Computed values

Formula, Symmetry, System, Theory, Remark, Result, observed
(10-10)-oriented Pt2ZnGe2 surface, P-3m1, 11.2 Å film, r2SCAN, doubtful, N(E) within ~0.2 eV of E_F 0.359 states/eV per atom, -
NiFe, P4/nmm, -, LDA, -, N(E) within ~0.2 eV of E_F 1.111 states/eV per atom; avg. Fermi velocity v_F 2.654 10⁵ m/s; spin polarization near E_F -0.47 %; largest local magnetic moment (spin contribution) 2.277 μ_B, "Fe0.5Ni0.5 (alloy, Fm-3m): ordered moment 2.54 μB (single crystal, for Fe, 300 K, disordered, neutron scattering)"
(100)-oriented V2WCr3 surface, Cmmm, 8.3 Å film, HSE06, -, N(E) within ~0.2 eV of E_F 0.666 states/eV per atom, -
(101)-oriented body-centered tetragonal elemental gallium surface, -, 9.5 Å film, LDA, doubtful, N(E) within ~0.2 eV of E_F 0.286 states/eV per atom, -
(100)-oriented Hf2PtGa2 surface, C2/m, 9.0 Å film, HSE06, -, N(E) within ~0.2 eV of E_F 0.519 states/eV per atom, -
(001)-oriented cubic dizirconium carbide surface, -, 7.0 Å film, LDA, -, N(E) within ~0.2 eV of E_F 0.782 states/eV per atom, -
YAsO, Imm2, -, HSE06, -, N(E) within ~0.2 eV of E_F 0.117 states/eV per atom, -
YPt2Cu2, I4/mmm, -, vdW-DF-C09, -, N(E) within ~0.2 eV of E_F 0.341 states/eV per atom, -
(100)-oriented Ca2Pd3 surface, P4/mbm, 10.5 Å film, r2SCAN, -, N(E) within ~0.2 eV of E_F 0.365 states/eV per atom, -
(110)-oriented In5Sn6 surface, C2/m, 5.4 Å film, HSE06, -, N(E) within ~0.2 eV of E_F 0.409 states/eV per atom, -
(100)-oriented CaCu2O3 surface, Pmmn, 6.1 Å film, PBEsol, -, N(E) within ~0.2 eV of E_F 0.750 states/eV per atom, -
(100)-oriented ScRuCoP2 surface, I-4m2, 7.6 Å film, LDA, -, N(E) within ~0.2 eV of E_F 0.650 states/eV per atom, -
Au8Ge, I4/mmm, -, HSE06, doubtful, N(E) within ~0.2 eV of E_F 0.239 states/eV per atom, -
RhNi4Cu4, I4/mmm, -, PBEsol, -, N(E) within ~0.2 eV of E_F 1.342 states/eV per atom; spin polarization near E_F -16.66 %; VRH shear modulus G 78.63 GPa; modulus of elasticity (Hill average) 209.3 GPa; elastic modulus C11 339.8 GPa; elastic modulus C12 103.6 GPa, -
Pd5Zn, P-62m, -, MS-B86bl, -, N(E) within ~0.2 eV of E_F 1.438 states/eV per atom, -
(100)-oriented TaCo2Al5 surface, I4/mmm, 7.8 Å film, HSE06, -, N(E) within ~0.2 eV of E_F 0.460 states/eV per atom, -
(110)-oriented ZrRuRhGa surface, F-43m, 8.8 Å film, r2SCAN+SOC, -, N(E) within ~0.2 eV of E_F 0.447 states/eV per atom, -
(10-11)-oriented Mn3Fe surface, P6_3/mmc, 11.5 Å film, r2SCAN, -, N(E) within ~0.2 eV of E_F 1.276 states/eV per atom, -
AgTlO2, R-3m, -, PBEsol, -, N(E) within ~0.2 eV of E_F 0.251 states/eV per atom; avg. Fermi velocity v_F 2.371 10⁵ m/s, -
(100)-oriented Cu5Al2Si surface, I4/mmm, 3.8 Å film, HSE06, -, N(E) within ~0.2 eV of E_F 0.381 states/eV per atom, -
Hf2Ta2C3, C2/m, "(001) surface, 15.9 Å film", SCAN+rVV10, -, N(E) within ~0.2 eV of E_F 0.369 states/eV per atom, -
(110)-oriented Zr5C2N3 surface, I4/mmm, 6.9 Å film, r2SCAN+rVV10, -, N(E) within ~0.2 eV of E_F 0.263 states/eV per atom, -
(11-20)-oriented Sr6Rh2Ag surface, P-31m, 11.0 Å film, r2SCAN, -, N(E) within ~0.2 eV of E_F 0.694 states/eV per atom, -
(10-10)-oriented MgSc3In2 surface, P-3m1, 8.6 Å film, PBEsol, -, N(E) within ~0.2 eV of E_F 1.097 states/eV per atom, -